Simulation summary

ZrPd6Sb [P4/mmm], 121Sb Mössbauer spectrum
functional: DFT (r2SCAN)
Sb IS vs. InSb: 1.11 mm/s
Sb quadrupole interaction eQV_zz: -0.87 mm/s
electric field gradient V<sub>zz</sub> at Sb: 1.98 ×10²¹ V/m²
asymmetry parameter η of the Sb EFG tensor: 0.00

tetragonal Mo<sub>3</sub>RuV<sub>2</sub> [I4<sub>1</sub>/amd, #141], 99Ru nuclear gamma resonance (NGR) spectrum
functional: DFT (r2SCAN)
Ru isomer shift δ (vs. Ru metal): 0.11 mm/s
Ru quadrupole interaction eQV_zz: 0.23 mm/s
electric field gradient V<sub>zz</sub> at Ru: 3.00 ×10²¹ V/m²
asymmetry parameter η of the Ru EFG tensor: 0.00

C16H18 [P21/c]
functional: r2SCAN+SOC
spin-orbit-induced spin splitting in the valence band: 0.00 meV
valence-band spin-splitting constant: 0.00 eV Å
magnitude of the conduction-band spin splitting: 0.00 meV
conduction band spin splitting parameter α<sub>c</sub>: 0.00 eV Å

orthorhombic Mn<sub>11</sub>O<sub>16</sub>Zn [C222, #21]
functional: r2SCAN+U
m<sub>h</sub>* along b: 1.7 m_e
hole effective mass along the c axis: 5.0 m_e
hole mass along the a-axis: 16 m_e

C7H3N4I [P21]
functional: r2SCAN+rVV10 shifted to the HSE06 gap
real part of the refractive index at 589 nm with the electric field 25° off the a axis: 1.73
refractive index along the b axis at 589 nm: 2.11
principal index of refraction at λ = 589 nm with vibration direction 18° from c: 2.26

Au3Zn [Cmce]
functional: DFT (r2SCAN)
electric field gradient V<sub>zz</sub> at Zn: 1.83 ×10²¹ V/m²
asymmetry parameter η of the Zn EFG tensor: 0.54
modulus of the zinc nuclear quadrupole coupling e²Qq/h: 5.39 MHz
maximum zinc nuclear quadrupole resonance (NQR) frequency: 1.54 MHz

CaRh2In5 [Immm]
functional: DFT (r2SCAN)
formation energy from the elements: -0.45 eV per atom

cubic Ca<sub>3</sub>Mn<sub>2</sub>O<sub>12</sub>V<sub>3</sub> [Ia-3d, #230]
functional: r2SCAN+U
Ca 3d partial density of states at the Fermi level per eV per Ca atom: 0.026
Mn 3d partial density of states at the Fermi level per eV per Mn atom: 0.071
V 3d partial density of states at the Fermi level per eV per V atom: 1.27
O 2p partial density of states at the Fermi level per eV per O atom: 0.14

tetragonal MoSe<sub>4</sub>Ti<sub>4</sub> [I4/m, #87]
functional: DFT (r2SCAN)
avg. Bader charge (Ti): 1.30 e
avg. Bader charge (Mo): -0.26 e
avg. Bader charge (Se): -1.23 e

Sr5In4Al [P4/mmm]
functional: DFT (r2SCAN)
width of the photon-energy range with hyperbolic dispersion: 0.00 eV
interband ε<sub>2</sub> averaged over 800–2500 nm: 15

monoclinic In<sub>4</sub>Sr [C2/m, #12]
functional: DFT (r2SCAN)
density of electronic states at ε<sub>F</sub>: 0.32 per eV per atom

triclinic AgCoF<sub>4</sub> [P-1, #2]
functional: r2SCAN+U
formation energy from the elements: -1.80 eV per atom

rhombohedral FeMn<sub>3</sub>Si<sub>4</sub> [R3, #146]
functional: DFT (r2SCAN)
plasma frequency: 1.89 eV
RMS Fermi velocity: 2.39 ×10⁵ m/s
ρ·λ: 35.3 ×10⁻¹⁶ Ω m²
plasma frequency along the direction where it is lowest: 1.88 eV
Drude plasma energy (maximum over directions): 1.91 eV
resistivity scaling figure of merit ρλ for the best axis: 32.9 ×10⁻¹⁶ Ω m²

tetragonal Ge<sub>2</sub>Ni<sub>9</sub>S<sub>2</sub> [I-4m2, #119]
functional: DFT (r2SCAN)
modulus of the sulfur nuclear quadrupole coupling e²Qq/h: 3.94 MHz
maximum sulfur nuclear quadrupole resonance (NQR) frequency: 2.02 MHz

monoclinic CFe<sub>2</sub>Ge<sub>2</sub>Y<sub>2</sub> [C2/m, #12]
functional: DFT (r2SCAN)
stiffness matrix element C<sub>46</sub>: 7.1 GPa

monoclinic HSeV [P2<sub>1</sub>/m, #11]
functional: r2SCAN+rVV10
ε<sub>2</sub>^inter(0.5 eV): 27
ε<sub>2</sub>^inter(0.75 eV): 18
ε<sub>2</sub>^inter(1 eV): 20
ε<sub>2</sub>^inter(1.25 eV): 8.9
ε<sub>2</sub>^inter(1.5 eV): 8.5
ε<sub>2</sub>^inter(2 eV): 7.4

tetragonal strontium diazenide [I4/mmm, #139]
functional: DFT (r2SCAN)
plasma frequency: 0.37 eV
RMS Fermi velocity: 1.73 ×10⁵ m/s
ρ·λ: 718 ×10⁻¹⁶ Ω m²
plasma frequency along the direction where it is lowest: 0.27 eV
Drude plasma energy (maximum over directions): 0.52 eV
resistivity scaling figure of merit ρλ for the best axis: 440 ×10⁻¹⁶ Ω m²

monoclinic Rb2LiU2S6 [C2/m]
functional: r2SCAN+rVV10
J<sub>s</sub>: 0.11 T

rhombohedral Ir<sub>3</sub>Pu<sub>2</sub>Zn [R-3m, #166]
functional: DFT (r2SCAN)
density of electronic states at ε<sub>F</sub>: 1.24 per eV per atom

orthorhombic BiRb<sub>2</sub>Te<sub>2</sub> [Cmc2<sub>1</sub>, #36]
functional: r2SCAN+rVV10
Bi spin moment magnitude (with SOC): 0.17 Bohr magnetons

tetragonal As<sub>2</sub>MnSr [P4/nmm, #129]
functional: DFT (r2SCAN)
n(Mn 3d) per atom summed over filled states: 5.6
E<sub>F</sub>-referenced center of mass of the occupied Mn 3d partial DOS: -3.50 eV
n(As 4s) per atom summed over filled states: 1.8
E<sub>F</sub>-referenced center of mass of the occupied As 4s partial DOS: -10.77 eV
n(As 4p) per atom summed over filled states: 4.1
E<sub>F</sub>-referenced center of mass of the occupied As 4p partial DOS: -2.75 eV

YSc2SiC [P4/mmm]
functional: DFT (r2SCAN)
plasma frequency: 3.11 eV
RMS Fermi velocity: 3.91 ×10⁵ m/s
ρ·λ: 20.2 ×10⁻¹⁶ Ω m²
plasma frequency along the direction where it is lowest: 3.07 eV
Drude plasma energy (maximum over directions): 3.14 eV
resistivity scaling figure of merit ρλ for the best axis: 19.6 ×10⁻¹⁶ Ω m²

TbCu4In [F-43m]
functional: DFT (r2SCAN)
avg. Bader charge (Tb): 1.50 e
avg. Bader charge (Cu): -0.35 e
avg. Bader charge (In): -0.11 e

monoclinic BiLa<sub>6</sub>Sb<sub>2</sub>Se<sub>3</sub> [C2/m, #12], 121Sb nuclear gamma resonance (NGR) spectrum
functional: r2SCAN+rVV10
Sb IS vs. InSb: 1.20 mm/s
Sb quadrupole interaction eQV_zz: -0.77 mm/s
electric field gradient V<sub>zz</sub> at Sb: 1.76 ×10²¹ V/m²
asymmetry parameter η of the Sb EFG tensor: 0.10

rhombohedral Co<sub>8</sub>NbZr<sub>3</sub> [R3m, #160]
functional: DFT (r2SCAN)
Co–Co nearest-neighbor distance: 2.43 Å
shortest Nb–Co bond length: 2.79 Å
shortest Zr–Co bond length: 2.79 Å

tetragonal AgPt<sub>6</sub>V [P4/mmm, #123]
functional: r2SCAN+SOC
V orbital moment for magnetization along the c axis: 0.076 Bohr magnetons
orbital moment μ<sub>L</sub> of V for spins parallel to the a axis: 0.090 Bohr magnetons

Mn2FeAuN [P4/mmm]
functional: DFT (r2SCAN)
shear modulus G: 74.9 GPa
E-modulus: 195 GPa
Poisson ratio: 0.30
theoretical density: 10 g/cm3
bulk modulus −V(∂P/∂V): 164 GPa
A^U: 0.43

orthorhombic GaGeLi<sub>3</sub>O<sub>5</sub> [Pna2<sub>1</sub>, #33]
functional: DFT (r2SCAN)
shear modulus G: 47.2 GPa
E-modulus: 119 GPa
Poisson ratio: 0.26
theoretical density: 3.81 g/cm3
bulk modulus −V(∂P/∂V): 84.0 GPa
A^U: 0.04

delta-strontium metasilicate
functional: DFT (r2SCAN)
n(Si 3p) per atom summed over filled states: 0.9
VBM-referenced center of mass of the occupied Si 3p partial DOS: -3.92 eV
n(O 2p) per atom summed over filled states: 5.2
VBM-referenced center of mass of the occupied O 2p partial DOS: -2.13 eV

tetragonal Rh<sub>4</sub>ScSn<sub>3</sub> [I4/mmm, #139]
functional: DFT (r2SCAN)
n(Sn 5p) per atom summed over filled states: 2.6
E<sub>F</sub>-referenced center of mass of the occupied Sn 5p partial DOS: -4.56 eV

Cd2MnTe3 [P3m1]
functional: r2SCAN+rVV10
electron density-of-states effective mass: 0.16 m_e
conduction-band effective DOS at 300 K: 1.6e+18 per cm³
gap to the next-higher conduction band in the same spin channel: 0.48 eV
effective mass of a hole (m*<sub>h</sub>): 0.67 m_e
hole density-of-states effective mass: 1.1 m_e
effective density of states in the valence band at 300 K: 3e+19 per cm³

orthorhombic Ga<sub>10</sub>La<sub>3</sub>Pt [Pmmm, #47]
functional: DFT (r2SCAN)
avg. Bader charge (La): 1.45 e
avg. Bader charge (Pt): -1.42 e
avg. Bader charge (Ga): -0.29 e